First-principles data

Within optB88-vdW//rev-vdW-DF2, the reaction Ni(CH3CH(CH2)NC(CH3)NCH(CH3)CH3)* → Ni* + CH3CH(CH2)NC(CH3)NCH(CH3)CH3* on Ni/Si-terminated NiSi(010) (axes b < a < c) (remark: the same calculation in rev-vdW-DF2 missed its lab check; the barrier may be too low, as DFT didn't follow the whole path) is found to have an activation barrier from the adsorbed reactant of 1.13 eV.

the reaction Ru(CH2CHCHCH2)(CO)3* → Ru(CH2CHCHCH2)(CO)2* + CO* on Ru(0001) was studied in rev-vdW-DF2 (remark: this method missed its lab check; a ligand is bound by another atom than usual), where its activation barrier from the adsorbed reactant equals 0.70 eV.

the reaction OH* → H* + O* on Ru/Si-terminated CsCl-type RuSi(110) precovered with 10.3 O per nm² (lateral cell area: 0.97 nm²) was studied in r2SCAN+rVV10//rev-vdW-DF2 (remark: the same calculation in rev-vdW-DF2 missed its lab check on clean surfaces' barriers; the surface itself rearranges; the layer rearranges into a lower form than its reference; the layer has a lower arrangement that the search missed; counts from the reactant's rearranged layer; may include a further rebuilding of the surface; the barrier may be too low, as DFT didn't follow the whole path), where its activation barrier from the adsorbed reactant equals 1.06 eV.

the reaction AlI3* → AlI2* + I* on Al-terminated γ-TiAl(110) precovered with 17.5 Al per nm² (lateral cell area: 1.37 nm²) was studied in optB88-vdW//rev-vdW-DF2 (remark: the same calculation in rev-vdW-DF2 missed its lab check on clean surfaces' barriers), where its activation barrier from the adsorbed reactant equals 0.22 eV and its energy of the transition state relative to the gas-phase reactant equals -1.67 eV.

the dissociation of adsorbed Al(CH$_{3}$)$_{2}$Cl into adsorbed Al(CH$_{3}$)Cl and CH$_{3}$ on the Al/Sc-terminated Al$_{3}$Sc(111) surface bearing 4.3 N(CH$_{3}$)$_{2}$ per nm² (lateral cell area: 1.16 nm²) was studied in rev-vdW-DF2 (remark: this method missed its lab check on clean surfaces' barriers; the surface itself rearranges; the layer rearranges into a higher form than its reference, and a lower one may exist; an adsorbed state may be short-lived; the saddle has no imaginary mode on a rigid slab), where its activation barrier from the adsorbed reactant equals 2.12 eV.

Within r2SCAN+rVV10//rev-vdW-DF2, the reaction SiH$_{3}$N(CH$_{3}$)$_{2}$* → N(CH$_{3}$)$_{2}$* + SiH$_{3}$* on Si-terminated NbSi$_{2}$(10-12) precovered with 3.9 CH$_{3}$O per nm² (lateral cell area: 1.53 nm²) (remark: the same calculation in rev-vdW-DF2 missed its lab check on clean surfaces' barriers; an adsorbed state may be short-lived; only an estimate, as no saddle converged; further bonds break past the saddle) is found to have an activation barrier from the adsorbed reactant of 0.02 eV.

the Mo(CO)6* → Mo(CO)5* + CO* step on Si-terminated tetragonal-phase MoSi2(112) at a N(CH3)2 pre-coverage of 3.6 nm⁻² (1.65 nm² of surface per periodic cell) was studied in r2SCAN+rVV10//rev-vdW-DF2 (remark: the same calculation in rev-vdW-DF2 missed its lab check on clean surfaces' barriers), where its activation barrier from the adsorbed reactant equals 1.34 eV and its energy of the transition state relative to the gas-phase reactant equals 0.86 eV.

the reaction AlH3(N(CH3)3)* → AlH2(N(CH3)3)* + H* on Al-terminated Al3Ti(110) precovered with 6.4 I per nm² (lateral cell area: 1.4 nm²) was studied in RPBE//rev-vdW-DF2 (remark: an adsorbed state may be short-lived; the layer has a lower arrangement that the search missed; the reactant is unbound in this method, so this means little), where its activation barrier from the adsorbed reactant equals 0.10 eV.